Calculated properties

With RPBE//rev-vdW-DF2, we obtain for CH$_3$CH$_2$I* dissociation to CH$_3$CHI* + H* on CO/Mo(110) with 10.7 CO species/nm² (slab cell with a surface area of 1.12 nm²) an energy of the transition state relative to the gas-phase reactant of 3.49 eV. Calculations on the reaction CH3CH2I* → CH3CHI* + H* on Ru(0001) precovered with 1.3 dmbd per nm² (1.59 nm² cell, dmbd: 2,3-dimethylbutadiene) with RPBE//rev-vdW-DF2 (remark: any barrier to entering the layer is left out; only an estimate, as no saddle converged; further bonds break past the saddle; the top lies below the separated reactants or products) yield an energy of the transition state relative to the gas-phase reactant of 0.84 eV.